Computed values

the AuZn (001) surface [P2₁3, cubic] (t_film = 5.0 Å) was studied in HSE06, where its E_vac − EF equals 4.6 eV.
Neutral antisite zirconium on the indium sublattice (ZrIn) in ScZr₉In₂ [P4/mmm, tetragonal] (calculated in a cell of 24 atoms) was studied in PBEsol, where its density of states within about 0.4 eV of the Fermi energy equals 1.228 states/eV per atom.
A neutral vacancy on the rhodium sublattice (VRh) in Mg₂ZrRh [F-43m, cubic] (calculated in a cell of 32 atoms) was studied in SCAN, where its density of states within about 0.4 eV of the Fermi energy equals 0.748 states/eV per atom.
the LaZnSi (11-20) surface [P-6m2, hexagonal] (t_film = 23.0 Å) was studied in r²SCAN+SOC, where its surface energy σ equals 1.4 J m⁻².
the IrRh₃ (110) surface [Pmmm, orthorhombic] (t_film = 10.9 Å) was studied in HSE06, where its E_vac − EF equals 5.2 eV.
Co4PtAl5 [P4/mmm] was studied in PBEsol+DMFT, where its largest long-lived d-shell local moment in the paramagnetic state equals 0.150 Bohr magnetons, its maximum short-time (τ = 0) d-shell moment equals 1.318 Bohr magnetons and its m*/m_band equals 1.329.
Within LDA, a chlorine-on-sulfur substitution (ClS) (site 3 of 3) in AgHg₂BS₄ [Pmn2₁, orthorhombic] (1/16 substitution) (remark: doubtful: it includes the strain energy of another functional's geometry) is found to have a ΔE_sub of 1.0 eV.
A tin-on-germanium substitution (SnGe) (next to 3 Cu and 6 Sc) in ScCuGe [P31m, trigonal] (1/9 substitution) was studied in LDA, where its density of states within about 0.4 eV of the Fermi energy equals 0.251 states/eV per atom.